First-principles data

Fr2MoOCl5 (space group I4mm, tetragonal) | HSE06 hybrid DFT | largest local magnetic moment (spin contribution) 0.484 μ_B